| formula | space group | functional | remark | energy of mixing from SrTiO3 and SrSnO3 in the I4/mcm structure [meV/atom] |
|---|---|---|---|---|
| tetragonal SnTiSr2O6 | I4/m | PBEsol | doubtful: the cell and its end members may not have kept one structure | 4.632 |